Calculated properties

[harmonic transition-state theory on rev-vdW-DF2] CHCHCHCHCCHCH* dissociation to CHCHCCHCHCHC* + H* at the (100) surface of rhodium (remark: this method missed its lab check on barriers): log10 of the forward rate constant in s⁻¹ (200 °C) = 9.3, log10 of the forward rate constant in s⁻¹ (300 °C) = 10.1, log10 of the forward rate constant in s⁻¹ (400 °C) = 10.7, log10 of the backward rate constant in s⁻¹ (300 °C, per site at unit coverages) = 6.7
[harmonic transition-state theory on optB88-vdW//rev-vdW-DF2] elementary step Ir(CH₂CHCH₂)(CO)₃* → Ir(CH₂CCH₂)(CO)₃* + H* on NH-covered Ir(211) with 7.7 preadsorbed NH per nm², supercell area of 1.82 nm² (remark: the same calculation in rev-vdW-DF2 missed its lab check on clean surfaces' barriers; an adsorbed state may be short-lived; it may split as it lands; the barrier may be far too high, as the path may not begin at the reactant's lowest pose; may be too fast, as any rise to the separated fragments isn't counted): log10 of the forward rate constant in s⁻¹ (200 °C) = 8.0, log10 of the forward rate constant in s⁻¹ (300 °C) = 8.9, log10 of the forward rate constant in s⁻¹ (400 °C) = 9.5
[harmonic transition-state theory on optB88-vdW//rev-vdW-DF2] reaction MoH2Cp2* → MoHCp2* + H* on Mo(110) precovered with 11.4 O per nm², supercell area of 1.75 nm² (remark: the same calculation in rev-vdW-DF2 missed its lab check on clean surfaces' barriers; an adsorbate's ring lies on the surface, and has nearly left its metal; the layer has a lower arrangement that the search missed; the barrier may be far too high, as the path may not begin at the reactant's lowest pose; the layer rearranges into a higher form than its reference, and a lower one may exist; only an estimate, as no saddle converged; may be too fast, as any rise to the separated fragments isn't counted): log10 of the forward rate constant in s⁻¹ (200 °C) = 4.6, log10 of the forward rate constant in s⁻¹ (300 °C) = 6.1, log10 of the forward rate constant in s⁻¹ (400 °C) = 7.2
[harmonic transition-state theory on r2SCAN+rVV10//rev-vdW-DF2] reaction Ru(cymene)(chd)* → Ru(cymene)* + chd* on Ru(10-11), chd: 1,3-cyclohexadiene, cymene: p-cymene (remark: the same calculation in rev-vdW-DF2 missed its lab check on barriers; the path may rise further; only an estimate, as no saddle converged): log10 of the forward rate constant in s⁻¹ (200 °C) = -0.4, log10 of the forward rate constant in s⁻¹ (300 °C) = 1.9, log10 of the forward rate constant in s⁻¹ (400 °C) = 3.6, log10 of the backward rate constant in s⁻¹ (300 °C, per site at unit coverages) = -29.0, log10 of the reaction probability per collision from the gas (300 °C) = 0.0